{"compound": "amorphous In-Ga-Zn oxide (In:Ga:Zn = 4:1:1)", "system": "In atom (bonded to 6 O at 2.15 to 2.25 Å), defect-free, quenched sample 4", "method": "r2SCAN", "remark": "such values missed their lab check, which had only other elements; a learned potential made the glass", "¹¹⁵In NMR quadrupolar coupling parameter C_Q [MHz]": -143, "ηQ": 0.32}
{"compound": "low-density a-InGaZnO4 (ρ = 5.53 g/cm³)", "system": "In atom (bonded to 4 O; to 5 O without the defect; 3.48 Å from the defect) at interstitial H (charge +1; as a hydroxyl; nearest metals Zn at 2.6 Å, In at 2.7 Å, In at 2.8 Å, Ga at 3.2 Å and Ga at 3.2 Å)", "method": "r2SCAN", "remark": "such values missed their lab check, which had only other elements; a learned potential made the glass; includes a lasting rearrangement of the glass", "¹¹⁵In NMR quadrupolar coupling parameter C_Q [MHz]": -279, "ηQ": 0.66}
{"compound": "amorphous indium gallium oxide with an atomic In:Ga ratio of 1:1", "system": "In atom (bonded to 6 O at 2.10 to 2.36 Å), quenched structure 4, no defects", "method": "r2SCAN", "remark": "such values missed their lab check, which had only other elements; a learned potential made the glass", "¹¹⁵In NMR quadrupolar coupling parameter C_Q [MHz]": -179, "ηQ": 0.29}
{"compound": "a-In–Ga–Zn–O with cation ratio In:Ga:Zn = 4:2:3", "system": "In atom (bonded to 5 O; 3.90 Å from the defect) at interstitial H (charge -1; as H on metal; nearest metals In at 1.7 Å, In at 2.4 Å, In at 3.1 Å, Zn at 3.3 Å and Zn at 3.6 Å)", "method": "HSE06 on r2SCAN geometries", "remark": "such values missed their lab check, which had only other elements; a learned potential made the glass; usually not the lowest form at this charge", "¹¹⁵In NMR quadrupolar coupling parameter C_Q [MHz]": -229}
{"compound": "amorphous In-Zn oxide (In:Zn = 5:1)", "system": "In atom (bonded to 5 O; to 4 O without the defect; 2.43 Å from the defect) at interstitial H (charge -1; as a hydroxyl; nearest metals In at 2.4 Å, In at 2.6 Å, In at 2.6 Å, In at 2.9 Å and In at 3.0 Å)", "method": "HSE06 on r2SCAN geometries", "remark": "such values missed their lab check, which had only other elements; a learned potential made the glass; it may ionize in a larger cell; metals trap two of the electrons, and in HSE06 such forms are almost never as stable as charge +1; includes a lasting rearrangement of the glass", "¹¹⁵In NMR quadrupolar coupling parameter C_Q [MHz]": -258}
{"compound": "a-In–Ga–Zn–O with cation ratio In:Ga:Zn = 10:1:1", "system": "In atom (bonded to 6 O at 2.05 to 2.28 Å), quenched structure 3, no defects", "method": "r2SCAN", "remark": "such values missed their lab check, which had only other elements; a learned potential made the glass", "¹¹⁵In NMR quadrupolar coupling parameter C_Q [MHz]": -245, "ηQ": 0.16}
{"compound": "amorphous indium gallium oxide with an atomic In:Ga ratio of 3:1", "system": "In atom (bonded to 6 O at 2.07 to 2.59 Å), quenched structure 1, no defects", "method": "LAK on r2SCAN geometries", "remark": "such values missed their lab check, which had only other elements; a learned potential made the glass", "¹¹⁵In NMR quadrupolar coupling parameter C_Q [MHz]": 286}
{"compound": "a-In–Ga–Zn–O with cation ratio In:Ga:Zn = 1:1:4", "system": "In atom (bonded to 5 O; to 6 O without the defect; 2.22 Å from the defect) at an O vacancy (charge +2; the missing O was bonded to 1 In, 1 Ga and 1 Zn; nearest metals In at 2.2 Å, Zn at 2.3 Å, Ga at 2.8 Å, Zn at 3.1 Å and Zn at 3.4 Å)", "method": "r2SCAN", "remark": "such values missed their lab check, which had only other elements; a learned potential made the glass", "¹¹⁵In NMR quadrupolar coupling parameter C_Q [MHz]": 309, "ηQ": 0.29}
{"compound": "amorphous In-Zn oxide (In:Zn = 1:3)", "system": "In atom (bonded to 5 O and 1 H; to 6 O without the defect; 1.95 Å from the defect) at an O vacancy holding one H (charge +1; as H on metal; the missing O was bonded to 2 In and 1 Zn; nearest metals Zn at 1.8 Å, In at 2.1 Å, Zn at 2.7 Å, In at 2.7 Å and Zn at 2.9 Å)", "method": "HSE06 on r2SCAN geometries", "remark": "such values missed their lab check, which had only other elements; a learned potential made the glass; includes a lasting rearrangement of the glass", "¹¹⁵In NMR quadrupolar coupling parameter C_Q [MHz]": 68}
{"compound": "a-In–Ga–Zn–O with cation ratio In:Ga:Zn = 5:1:3", "system": "In atom (bonded to 5 O; to 6 O without the defect; 2.62 Å from the defect) at an O vacancy (charge +2; the missing O was bonded to 2 In and 2 Zn; nearest metals Zn at 2.3 Å, In at 2.6 Å, Zn at 2.8 Å, In at 2.8 Å and Ga at 3.1 Å)", "method": "LAK on r2SCAN geometries", "remark": "such values missed their lab check, which had only other elements; a learned potential made the glass; includes a lasting rearrangement of the glass", "¹¹⁵In NMR quadrupolar coupling parameter C_Q [MHz]": 201}
{"compound": "amorphous indium zinc oxide with an atomic In:Zn ratio of 1:1", "system": "In atom (bonded to 5 O; to 6 O without the defect; 3.88 Å from the defect) at an O vacancy (charge +2; the missing O was bonded to 4 In; nearest metals In at 1.8 Å, In at 2.3 Å, In at 2.7 Å, In at 2.7 Å and In at 3.4 Å)", "method": "r2SCAN", "remark": "such values missed their lab check, which had only other elements; a learned potential made the glass; the structure isn't a minimum in HSE06; includes a lasting rearrangement of the glass", "¹¹⁵In NMR quadrupolar coupling parameter C_Q [MHz]": -118, "ηQ": 0.77}
{"compound": "a-In–Ga–Zn–O with cation ratio In:Ga:Zn = 3:1:2", "system": "In atom (neighbours O at 2.11, 2.13, 2.27, 2.30 and 2.34 Å; H at 1.85 Å; nearest metal Zn at 3.05 Å; 1.85 Å from the defect) at an O vacancy holding one H (charge -1; as H on metal; the missing O was bonded to 4 In; nearest metals In at 1.9 Å, In at 2.0 Å, In at 2.3 Å, In at 2.3 Å and Ga at 3.5 Å)", "method": "LAK on r2SCAN geometries", "remark": "such values missed their lab check, which had only other elements; a learned potential made the glass; metals trap two of the electrons, and in HSE06 such forms are almost never as stable as charge +1", "¹¹⁵In NMR quadrupolar coupling parameter C_Q [MHz]": 259, "ηQ": 0.70}
{"compound": "a-In–Ga–Zn–O with cation ratio In:Ga:Zn = 1:1:2", "system": "In atom (bonded to 5 O at 2.08 to 2.31 Å), quenched structure 4, no defects", "method": "r2SCAN", "remark": "such values missed their lab check, which had only other elements; a learned potential made the glass", "¹¹⁵In NMR quadrupolar coupling parameter C_Q [MHz]": 179, "ηQ": 0.83}
{"compound": "amorphous In-Ga-Zn oxide (In:Ga:Zn = 2:1:1)", "system": "In atom (bonded to 6 O; 3.84 Å from the defect) at an O vacancy (charge +2; the missing O was bonded to 1 In and 2 Ga; nearest metals In at 2.0 Å, Ga at 2.6 Å, Ga at 2.7 Å, Zn at 3.1 Å and Zn at 3.3 Å)", "method": "r2SCAN", "remark": "such values missed their lab check, which had only other elements; a learned potential made the glass; the sign means little, as η is near 1", "¹¹⁵In NMR quadrupolar coupling parameter C_Q [MHz]": 238, "ηQ": 0.91}
{"compound": "a-In–Ga–Zn–O with cation ratio In:Ga:Zn = 2:2:1", "system": "In atom (bonded to 6 O; to 5 O without the defect; 2.73 Å from the defect) at interstitial H (charge -1; as a hydroxyl; nearest metals Zn at 2.5 Å, In at 2.7 Å, Zn at 2.7 Å, In at 3.0 Å and Ga at 3.1 Å)", "method": "HSE06 on r2SCAN geometries", "remark": "such values missed their lab check, which had only other elements; a learned potential made the glass; metals trap two of the electrons, and in HSE06 such forms are almost never as stable as charge +1; the sign means little, as η is near 1", "¹¹⁵In NMR quadrupolar coupling parameter C_Q [MHz]": 178}
{"compound": "amorphous In-Ga-Zn oxide (In:Ga:Zn = 3:1:1)", "system": "In atom (with a share of the trapped electrons; neighbours O at 2.19, 2.19, 2.20 and 2.37 Å; nearest metal In at 2.85 Å; 2.05 Å from the defect) at an O vacancy (charge 0; the missing O was bonded to 4 In; nearest metals In at 1.9 Å, In at 2.0 Å, In at 2.6 Å, In at 2.6 Å and In at 3.6 Å)", "method": "r2SCAN", "remark": "such values missed their lab check, which had only other elements; a learned potential made the glass", "¹¹⁵In NMR quadrupolar coupling parameter C_Q [MHz]": -267, "ηQ": 0.59}
{"compound": "a-In–Ga–Zn–O with cation ratio In:Ga:Zn = 2:1:2", "system": "In atom (bonded to 6 O at 2.07 to 2.64 Å), quenched structure 4, no defects", "method": "r2SCAN with semicore states", "remark": "such values missed their lab check, which had only other elements; a learned potential made the glass", "¹¹⁵In NMR quadrupolar coupling parameter C_Q [MHz]": 174}
{"compound": "amorphous In-Ga-Zn oxide (In:Ga:Zn = 3:2:1)", "system": "In atom (bonded to 5 O; 2.55 Å from the defect) at interstitial H (charge -1; as a hydroxyl; nearest metals In at 2.6 Å, In at 2.7 Å, In at 2.9 Å, In at 2.9 Å and Ga at 3.2 Å)", "method": "HSE06 on r2SCAN geometries", "remark": "such values missed their lab check, which had only other elements; a learned potential made the glass; it may ionize in a larger cell; metals trap two of the electrons, and in HSE06 such forms are almost never as stable as charge +1; the sign means little, as η is near 1", "¹¹⁵In NMR quadrupolar coupling parameter C_Q [MHz]": 137}
{"compound": "amorphous indium zinc oxide with an atomic In:Zn ratio of 1:2", "system": "In atom (bonded to 6 O; 2.98 Å from the defect) at interstitial H (charge -1; as a hydroxyl; nearest metals Zn at 2.4 Å, In at 2.4 Å, In at 2.8 Å, Zn at 3.0 Å and In at 3.0 Å)", "method": "LAK on r2SCAN geometries", "remark": "such values missed their lab check, which had only other elements; a learned potential made the glass; it may ionize in a larger cell; metals trap two of the electrons, and in HSE06 such forms are almost never as stable as charge +1", "¹¹⁵In NMR quadrupolar coupling parameter C_Q [MHz]": 271}
{"compound": "In2O3 with an amorphous structure", "system": "In atom (bonded to 5 O at 2.06 to 2.28 Å) (the lower in coupling of 2 such), quenched structure 4, no defects", "method": "LAK on r2SCAN geometries", "remark": "such values missed their lab check, which had only other elements; a learned potential made the glass", "¹¹⁵In NMR quadrupolar coupling parameter C_Q [MHz]": -92}
{"compound": "amorphous In-Ga-Zn oxide (In:Ga:Zn = 5:1:6)", "system": "In atom (bonded to 5 O; 2.04 Å from the defect) at an O vacancy holding one H (charge -1; as H on metal; the missing O was bonded to 1 In and 3 Zn; nearest metals Zn at 1.6 Å, Zn at 1.8 Å, In at 2.0 Å, Zn at 2.2 Å and Zn at 3.1 Å)", "method": "r2SCAN", "remark": "such values missed their lab check, which had only other elements; a learned potential made the glass; it may ionize in a larger cell; metals trap two of the electrons, and in HSE06 such forms are almost never as stable as charge +1", "¹¹⁵In NMR quadrupolar coupling parameter C_Q [MHz]": 256, "ηQ": 0.78}
{"compound": "amorphous In-Zn oxide (In:Zn = 2:1)", "system": "In atom (bonded to 5 O; to 6 O without the defect; 3.93 Å from the defect) at an O vacancy holding two H (charge 0; as two H on metals; the missing O was bonded to 4 In; nearest metals In at 2.1 Å, In at 2.2 Å, In at 2.7 Å, In at 3.0 Å and In at 3.5 Å)", "method": "HSE06 on r2SCAN geometries", "remark": "such values missed their lab check, which had only other elements; a learned potential made the glass; the structure isn't a minimum in HSE06", "¹¹⁵In NMR quadrupolar coupling parameter C_Q [MHz]": 200}
{"compound": "amorphous In-Ga-Zn oxide (In:Ga:Zn = 1:2:1)", "system": "In atom (bonded to 6 O at 2.11 to 2.37 Å), defect-free, quenched sample 4", "method": "r2SCAN", "remark": "such values missed their lab check, which had only other elements; a learned potential made the glass", "¹¹⁵In NMR quadrupolar coupling parameter C_Q [MHz]": 118, "ηQ": 0.54}